Calculated properties

According to HSE06 ΔSCF on r²SCAN geometries, an O atom (neighbours Ga at 1.84 Å (which has 4 O), Ga at 1.95 Å (5 O), In at 2.13 Å (5 O)) in non-crystalline InGaZnO4 formed by cooling at 270 kelvin per picosecond (defect-free, quenched sample 3) (remark: not checked against measurements; a learned potential made the glass) has an O 1s core-level shift (CLS) from the mean O binding energy in the pristine film of 0.29 eV.